Q: What does r2SCAN give for a complex of one oxygen vacancy and 2 hydrogen atoms near the interface of amorphous SiO2 with the β-Ga2O3(-201) substrate (β-Ga2O3, 1.0 Å from interface 1) (remark: one site in one model; not checked against measurements)?
A: The binding energy (positive if bound) relative to 2 separate atoms of interstitial H 5.9 Å into the amorphous SiO2 (Fermi level at the CBM of β-Ga2O3) is 1.19 eV.